compound & system & functional & Wiberg bond order of the La–Br bond & lowest La–H2O bond order (Wiberg) & largest Wiberg index between lanthanum and any aqua ligand \\
\hline
[LaBr(H₂O)₇]²⁺ dissolved in water & SAPR coordination, 2S+1 = 1 & ωB97M-V/SMD//B3LYP-D4 with no outer waters & 0.51 & 0.25 & 0.27 \\